First-principles data

We ran HSE06 on ilmenite-type ZnGeO3 in R-3 (-2.4% biaxial strain in the (0001) plane) and found that its calculated band gap is 4.76 eV.
We ran PBEsol on As2 Ca1 Mn2 in No. 164 ((0001) biaxial strain, ε_∥ = +3%, ε_⊥ = 0) (remark: not the ground state) and found that its density of states within about 0.2 eV of the Fermi level is 0.738 states/eV per atom, its spin polarisation near the Fermi level is -17.29 %, its largest spin moment on one atom is 2.494 μB, its energy relative to the unstrained cell is 16.89 meV/atom and its mean in-plane stress, positive in tension is 4.373 GPa.
When In4 Sb1 Sn1 in No. 99 is calculated with vdW-DF, the volume is 32.7 Å³/atom.
We ran r2SCAN on H4 La4 S2 Se1 Te1 in No. 12 (ε_biax = +1.6% in the (001) plane) and found that its energy relative to the unstrained cell is 4.953 meV/atom and its mean in-plane stress, positive in tension is 2.433 GPa.
When La1 S1 Se1 Tl1 in No. 187 is calculated with SevenNet-l3i5 (machine-learned potential) (remark: without LO-TO splitting), the highest zone-center phonon frequency is 226 cm-1.
We ran r2SCAN+SOC on Ba1 Co2 N2 Pd2 Sr3 in No. 69 ((010) biaxial strain, ε_∥ = +1%, ε_⊥ = 0) and found that its density of states within about 0.2 eV of the Fermi level is 0.410 states/eV per atom, its energy relative to the unstrained cell is 2.762 meV/atom and its mean in-plane stress, positive in tension is 2.090 GPa.
When Al2 Li1 Na1 Se4 in No. 82 is calculated with PBEsol, the hole mass (harmonic mean over directions) is 0.615 m_e, the shear modulus (Hill average) is 11.70 GPa, the Young's modulus (Hill average) is 31.49 GPa, the elastic constant C11 is 60.37 GPa and the elastic constant C12 is 24.81 GPa.
We ran LDA (VWN) on 1T-VSe2 (+4.5% shear deformation between [1-100] and [11-20]) and found that its net magnetic moment is 0.04 μB/atom.
We ran r2SCAN on Ag3 Bi1 Se4 in No. 215 and found that its volume is 28.3 Å³/atom.
We ran HSE06 on Hg4 Mg2 S1 Se5 in No. 8 (ε_biax = +0.75% in the (100) plane) and found that its longest distance from Se to its first shell of neighbours is 2.689 Å and its strain normal to the (100) plane is -0.787 %.
When C1 Ga1 Nb1 Zr1 in No. 164 is calculated with r2SCAN+D3(BJ)-ATM, the volume is 15.5 Å³/atom.
We ran r2SCAN on Ca3LaFe4C4 in I4mm (-1.5% biaxial strain in the (100) plane) and found that its lattice constant c is 16.14 Å, its density is 4.632 g/cm³, its mean distance to the nearest neighbour is 2.223 Å, its shortest distance from La to its first shell of neighbours is 2.822 Å, its longest distance from La to its first shell of neighbours is 3.433 Å and its strain normal to the (100) plane is 0.180 %.